First-principles data

## otherwise adsorbate-free Si(001)(2×1), band of the Si-H stretch of SiH bonded to Ge and two Si (one mode per cell) at the reacting site before the step H* + H* → H2(g) (at the two atoms of one dimer (Si-H and Ge-H)), simulation cell of 2.4 nm²
r²SCAN+rVV10 results
remark: not checked against measurements; this method's intensities are noisy on Si and Ge, and weak ones by twofold or more
I_IR per cell (E ⊥ surface): 15 km/mol

## SiO2(101) (α-cristobalite, 4.9 single silanols/nm²), band of the O-H stretch of OH bonded to Si (one mode per cell) at the reacting site after the step O-H* + Hf(OMe)4 → O-Hf(OMe)3* + MeOH, simulation cell of 1.6 nm²
rev-vdW-DF2 results
remark: not checked against measurements; the product may have lower forms
I_IR per cell (E ⊥ surface): 6.4 km/mol

## hydroxylated (-111)-oriented monoclinic HfO2 surface with 2.3 × 10¹⁴ terminal and 2.3 × 10¹⁴ bridging OH per cm², band of the skeletal bend at C bonded to two C and N (mixed with the Hf-N stretch of NH bonded to C and Hf; skeletal bend at Hf bonded to N and six O; the 4th highest in wavenumber of 4 such; one mode per cell) at the reacting site after the step OH* + aniline → NHPh* + H2O, simulation cell of 1.3 nm²
rev-vdW-DF2 results
remark: not checked against measurements; the product may have lower forms; less sure, as it couples to atoms that were held
I_IR per cell (E ⊥ surface): 8.0 km/mol

## β-Si3N4(0001) with 6.0 NH2 and 6.0 NH per nm², band of the antisymmetric N-H stretch of weakly hydrogen-bonded NH2 bonded to Si (4 modes per cell) at the reacting site before the step N-MoF5* + NH3 → N-MoF4(NH2)* + HF (earlier: MoF6 binds at N-H and loses F as HF; one surface proton had also moved), 1.5 nm² cell
r²SCAN+rVV10 results
remark: not checked against measurements
I_IR per cell (E ⊥ surface): 14 km/mol

## clean (2 × 1) Ge(001) surface, band of the bend of GeH bonded to three Ge (2 modes per cell) at the reacting site after the step Si2H6(g) → Si2H5* + H* (at neighbouring atoms of two dimers in one row (bare Ge and bare Ge)), simulation cell of 2.6 nm²
rev-vdW-DF2 results
remark: not checked against measurements; the product may have lower forms
I_IR per cell (E ⊥ surface): 0.2 km/mol

## α-Al2O3(0001) (hydroxylated, bridging OH: 15.3 nm⁻²), band of the antisymmetric deformation of CH3 bonded to Si (mixed with the antisymmetric deformation of CH3 bonded to N; 4 modes per cell) at the reacting site after the step O-H* + SiMe2(NMe2)2 → O-SiMe2(NMe2)* + HNMe2, simulation cell of 1.4 nm²
r²SCAN+rVV10 results
remark: not checked against measurements; the product may have lower forms
I_IR per cell (E ⊥ surface): 0.2 km/mol